Calculated properties

formula	symmetry	case	method	result
NiCu4S5	I-4, No. 82	-	r2SCAN	electronic density of states near the Fermi level (within about 0.2 eV) 0.803 states/eV per atom
Ca4Ni4Al	C2/m, No. 12	(010) in-plane biaxial strain of -0.75%	PBEsol	electronic density of states near the Fermi level (within about 0.2 eV) 0.516 states/eV per atom; elastic strain energy 0.731 meV per atom; average of the two in-plane principal stresses (tension taken as positive) -0.799 GPa
Hf2CoCu3Al2	P3m1, No. 156	+1.6% [11-20] uniaxial strain, lateral dimensions fixed	r²SCAN+rVV10	electronic density of states near the Fermi level (within about 0.2 eV) 0.486 states/eV per atom; elastic strain energy 3.151 meV per atom; uniaxial stress σ (positive in tension) 4.207 GPa
Al5PAs4	R-3m	+3.6% uniaxial strain along [0001], other dimensions held	r²SCAN+D3(BJ)	electronic density of states near the Fermi level (within about 0.2 eV) 0.319 states/eV per atom
SrMgPt4Sn2	R-3m	-	PBEsol	electronic density of states near the Fermi level (within about 0.2 eV) 0.354 states/eV per atom
La2Co2Sn	R-3m	-	PBEsol	electronic density of states near the Fermi level (within about 0.2 eV) 1.066 states/eV per atom
BaCa2Cu2Si2	R-3m, No. 166	-	PBEsol	electronic density of states near the Fermi level (within about 0.2 eV) 0.616 states/eV per atom
Sc2MnRu3	P-3m1, No. 164	-	r2SCAN	electronic density of states near the Fermi level (within about 0.2 eV) 0.867 states/eV per atom; electron spin polarization in an energy window around EF 38.71 %; largest atomic spin magnetic moment 3.522 Bohr magnetons
Sc4AuAg2Cd	R-3m, No. 166	uniaxial strain ε = +1% along [0001]	PBEsol	electronic density of states near the Fermi level (within about 0.2 eV) 0.891 states/eV per atom; elastic strain energy 0.892 meV per atom; uniaxial stress σ (positive in tension) 1.354 GPa
Nb5W4	I4/mmm, No. 139	(001) in-plane biaxial strain of -0.5%	OFR2	electronic density of states near the Fermi level (within about 0.2 eV) 0.777 states/eV per atom; elastic strain energy 1.213 meV per atom; average of the two in-plane principal stresses (tension taken as positive) -1.949 GPa
Hf6SnBi2	P-62m, No. 189	+3% [0001] uniaxial strain, lateral dimensions fixed	r²SCAN+D3(BJ)	electronic density of states near the Fermi level (within about 0.2 eV) 0.358 states/eV per atom
ZrNi2In5	I4/mmm, No. 139	(001) in-plane biaxial strain of +1%	PBEsol	electronic density of states near the Fermi level (within about 0.2 eV) 0.373 states/eV per atom; elastic strain energy 1.772 meV per atom; average of the two in-plane principal stresses (tension taken as positive) 1.525 GPa